DFT results

[r2SCAN0] tetragonal lithium fluoroborate (LiBF₄) (I-42m, No. 121): computed band-gap energy = 12.58 eV
[DFT-r2SCAN] rhombohedral VWF₆ (vanadium tungsten fluoride) (R-3, No. 148): computed band-gap energy = 0.00 eV
[DFT-HSE06] AgHg2InSe4 (I-4): computed band-gap energy = 0.36 eV
[DFT-HSE06] rhombohedral rubidium lead fluoride (RbPbF₃) (R-3, No. 148): computed band-gap energy = 5.47 eV